| Compound | Symmetry | Method | Result |
|---|---|---|---|
| Ag2 Au1 Rb1 S2 | C2/m | r²SCAN+rVV10 | K0 19 GPa |
| C8H10BrNO | P-1 | r²SCAN+rVV10 | effective hole mass along a direction 6 degrees from the crystallographic b axis 6.4 m₀; effective mass of holes at 11° to the bc-plane normal 28 m₀ |